Simulation summary

SnZrGeSiO8 (Pm), superlattice, 2/2 stacking | r2SCAN meta-GGA | effective mass of electrons 0.39 m_0
PdNiSe4 (P2/m) | DFT (PBEsol) | volume 18.2 Å³/atom
ZrNBr, sheet, two layers, parallel, Br over Zr | PBE+D3(BJ) | lattice constant a 3.626 Å | avg. NN distance rNN 2.386 Å | thickness d from the bottommost to the topmost atom 16.32 Å | spacing d between monolayer centers in the bilayer 9.756 Å
WTaCN (P3m1), superlattice, 1/1 stacking | PET-OMat-S (machine-learned potential) | modulus of rigidity (Hill average) 63.80 GPa | Young's modulus E in the Hill approximation 175.5 GPa | C11 277.6 GPa | C12 174.0 GPa | C13 206.4 GPa | C33 476.1 GPa
Sn2AgAu (Pmma) | MACE-MPA-0 (machine-learned potential) | volume 24.0 Å³/atom
ReMoS2Te2 (Cm) | DFT-LDA | DOS within ~0.4 eV of EF 0.409 states/eV per atom
TaBaO3 (Pm-3m) | DFT-LDA (remark: doubtful) | DOS within ~0.4 eV of EF 0.228 states/eV per atom
Al3PAsSb (Cm) | DFT (PBE) | theoretical energy band gap 0.88 eV
ordered Hf0.5Zr0.5N (C2/m) | DFT (PBE) | DOS within ~0.4 eV of EF 0.307 states/eV per atom
ordered Si0.5Ge0.5C3 (P-4m2), superlattice, 1/1 stacking | PBEsol+D3 | volume 8.2 Å³/atom
PtTe, two-dimensional (2D) nanosheet | rev-vdW-DF2 | DOS within ~0.2 eV of EF 0.628 states/eV per atom
ZnSnTe2, two-dimensional (2D) nanosheet, bilayer, 0° twist, Te atop Zn | PBEsol+D3 (remark: doubtful) | ionization energy 5.72 eV
PtSSe, sheet, two layers, turned 180°, Se over Pt | PBE+D3(BJ) (remark: doubtful) | CBM depth below vacuum 5.36 eV
ordered CsNaTe0.5S0.5 (P4mm), superlattice, 1/1 stacking | PBE+D3(BJ) | transverse wave speed cT in a polycrystalline solid 1.596 km s⁻¹ | Debye temperature from elastic wave velocities 163.4 K
CuPt-ordered In0.5Ga0.5Sb | DFT (PBE) | lattice constant a 4.546 Å | lattice parameter c 22.31 Å | density 5.341 g/cc | avg. NN distance rNN 2.741 Å | average bond length from Ga to its 4 closest atoms 2.739 Å
ordered Ba0.5Sr0.5Cl2 (P4/mmm), superlattice, 1/1 stacking | HSE06 hybrid DFT | theoretical energy band gap 6.36 eV